{"compound": "Sc5Bi3", "space_group": "#193", "method": "r2SCAN+rVV10", "ΔHf [eV/atom]": -0.71}
{"compound": "Ti28Al8C21", "space_group": "#147", "method": "DFT-LDA", "ΔHf [eV/atom]": -0.83}
{"compound": "BaLa5Te8", "space_group": "#82", "method": "r2SCAN+rVV10", "ΔHf [eV/atom]": -1.91}
{"compound": "V2Mo2O7", "space_group": "#2", "method": "r2SCAN meta-GGA", "ΔHf [eV/atom]": -2.32}
{"compound": "Zr13Hg6N8", "space_group": "P-3m1", "method": "r2SCAN meta-GGA", "ΔHf [eV/atom]": -1.26}
{"compound": "Na2ZnSn2As4", "space_group": "#115", "method": "r2SCAN+rVV10", "ΔHf [eV/atom]": -0.31}
{"compound": "Ba9Ca3La4Fe8O30", "space_group": "#1", "method": "r2SCAN+U", "ΔHf [eV/atom]": -2.77}
{"compound": "MgGa2SiN4", "space_group": "#121", "method": "r2SCAN meta-GGA", "ΔHf [eV/atom]": -0.98}
{"compound": "metallic silver (Ag)", "space_group": "#164", "method": "r2SCAN+rVV10", "ΔHf [eV/atom]": 0.08}
{"compound": "gallium monobromide (GaBr)", "space_group": "#63", "method": "r2SCAN+rVV10", "ΔHf [eV/atom]": -0.52}
{"compound": "silicon(II) sulfide (SiS)", "space_group": "#14", "method": "HSE06+D3", "ΔHf [eV/atom]": -0.48}
{"compound": "NaLi2As", "space_group": "#225", "method": "r2SCAN+rVV10", "ΔHf [eV/atom]": -0.71}
{"compound": "In3Al3SiS8", "space_group": "C2", "method": "r2SCAN+rVV10", "ΔHf [eV/atom]": -0.91}
{"compound": "Hf2Zr3TaC3N3", "space_group": "#10", "method": "DFT (PBEsol)", "ΔHf [eV/atom]": -1.42}
{"compound": "dirubidium peroxide (Rb2O2)", "space_group": "#189", "expt.": "Rb2O2 (Immm): formation enthalpy = -472 kJ/mol (298 K)", "method": "r2SCAN meta-GGA", "ΔHf [eV/atom]": -1.09}
{"compound": "In4ZrSe2S6", "space_group": "#160", "method": "r2SCAN+rVV10", "ΔHf [eV/atom]": -0.95}
{"compound": "Ag15MoI2F12", "space_group": "#12", "method": "r2SCAN meta-GGA", "ΔHf [eV/atom]": -0.88}
{"compound": "Ti3In2Pb", "space_group": "#51", "method": "r2SCAN meta-GGA", "ΔHf [eV/atom]": -0.16}
{"compound": "Tl3SbO", "space_group": "#8", "method": "r2SCAN+rVV10", "ΔHf [eV/atom]": -0.40}
{"compound": "Sr4Te3Cl2", "space_group": "#164", "method": "vdW-DF-cx", "ΔHf [eV/atom]": -2.05}
{"compound": "BiAlO3", "space_group": "#62", "method": "HSE06 hybrid DFT", "ΔHf [eV/atom]": -2.06}
{"compound": "Be3Zr2O7", "space_group": "#113", "method": "r2SCAN meta-GGA", "ΔHf [eV/atom]": -3.25}
{"compound": "Ga7AlO12", "space_group": "#148", "method": "r2SCAN+rVV10", "ΔHf [eV/atom]": -2.29}
{"compound": "ScHfN2", "space_group": "#129", "method": "r2SCAN meta-GGA", "ΔHf [eV/atom]": -2.07}
{"compound": "dysprosium sesquioxide (Dy2O3)", "space_group": "#166", "expt.": "Dy2O3 (C-type, Ia-3): formation enthalpy = -1869 kJ/mol", "method": "r2SCAN meta-GGA", "ΔHf [eV/atom]": -3.83}
{"compound": "FeNi3Ge4", "space_group": "#6", "method": "r2SCAN meta-GGA", "ΔHf [eV/atom]": -0.17}
{"compound": "Ni3GaGe4Si", "space_group": "#44", "method": "revTPSS", "ΔHf [eV/atom]": -0.28}
{"compound": "ScMg3", "space_group": "#217", "method": "BEEF-vdW", "ΔHf [eV/atom]": 0.00}
{"compound": "Zr2TiSi2", "space_group": "#127", "method": "r2SCAN meta-GGA", "ΔHf [eV/atom]": -0.90}
{"compound": "hafnium germanate (HfGeO4)", "space_group": "#14", "method": "r2SCAN meta-GGA", "ΔHf [eV/atom]": -2.63}
{"compound": "Cs11Sb3O13", "space_group": "#1", "method": "r2SCAN meta-GGA", "ΔHf [eV/atom]": -1.60}
{"compound": "LaIr3", "space_group": "#166", "method": "revTPSS", "ΔHf [eV/atom]": -0.44}